Simulation summary

- ordered ScTe0.75Se0.25 in Cmmm: r2SCAN Bader partial charge averaged over Sc sites 1.52 e, Bader partial charge averaged over Te sites -1.44 e, Bader partial charge averaged over Se sites -1.77 e
- MgFe3P2 in C2/m: r2SCAN average Bader volume per Mg atom 5.7 Å³, average Bader volume per Fe atom 11.7 Å³, average Bader volume per P atom 18.6 Å³
- SrY5Mg6 in Immm: r2SCAN g(E_F) 0.85 per eV per atom
- Ba2Au2BiAs in P-6m2: r2SCAN+rVV10 K_0 53 GPa
- CsCu(SO4)2 in P-1: r2SCAN average Bader volume per Cs atom 36.4 Å³, average Bader volume per Cu atom 9.7 Å³, average Bader volume per S atom 3.7 Å³, average Bader volume per O atom 15.8 Å³
- K2Pt(CN)4Cl2 in P21/c: r2SCAN average Bader volume per K atom 21.1 Å³, average Bader volume per Pt atom 14.3 Å³, average Bader volume per C atom 10.8 Å³, average Bader volume per N atom 22.4 Å³, average Bader volume per Cl atom 33.6 Å³
- Y4PdPt3 in Pm: r2SCAN 4d orbital population per Y atom (occupied states) 2.0, occupied Y 4d band center relative to the Fermi level -2.62 eV, 4d orbital population per Pd atom (occupied states) 9.3, occupied Pd 4d band center relative to the Fermi level -3.33 eV, 5d orbital population per Pt atom (occupied states) 9.0, occupied Pt 5d band center relative to the Fermi level -3.46 eV
- Zn4MnO5 in Cm: r2SCAN+U a-axis hole effective mass 2.0 mₑ, hole mass along the b-axis 16 mₑ, out-of-plane hole effective mass (⊥ ab) 26 mₑ
- Sc4Ag3Al in P4/mmm: r2SCAN ħω_p (intraband, unscreened) 3.98 eV, smallest eigenvalue of the unscreened plasma frequency tensor 2.85 eV, −ε′/ε″ (633 nm) 0.29, solar absorptance of an opaque sample 44 %, luminous transmittance T_lum for a 10 nm thin film 38 %, average interband ε₂ between 800 and 2500 nm 25
- RbCaScBr6 in P-31c: HSE06 calculated smallest valence-to-conduction band separation at the same k-point 4.92 eV, calculated band gap with SOC 4.84 eV
- ZnMnScS4 in Imma: r2SCAN Bader partial charge averaged over Zn sites 1.00 e, Bader partial charge averaged over Mn sites 1.36 e, Bader partial charge averaged over Sc sites 1.88 e, Bader partial charge averaged over S sites -1.06 e
- TaMoAs4 in Cm: r2SCAN elastic stiffness constant C46 18.4 GPa
- CsCe2CuS4 in Cmcm: r2SCAN+rVV10 m_e* (DOS) 0.84 mₑ, CB effective density of states at 300 K 1.9e+19 cm^-3, separation between the lowest conduction band and the next one of the same spin 0.12 eV, opposite-spin CB edge relative to the overall CB minimum 0.11 eV, density-of-states mass m_d* for holes 18 mₑ, effective density of states in the valence band at 300 K 1.8e+21 cm^-3
- MnTi2Te6 in C2/m: r2SCAN+rVV10 3d orbital population per Mn atom (occupied states) 5.5, occupied Mn 3d band center relative to the Fermi level -3.38 eV, 3d orbital population per Ti atom (occupied states) 2.8, occupied Ti 3d band center relative to the Fermi level -2.31 eV, 5s orbital population per Te atom (occupied states) 1.9, occupied Te 5s band center relative to the Fermi level -11.19 eV
- C10H18BF3NO3PS in P-1: HSE06 calculated VBM–CBM gap 4.40 eV
- Fr2TlCoF6 in Immm: r2SCAN+U modulus of the Co atomic spin moment with SO coupling 3.13 μ_B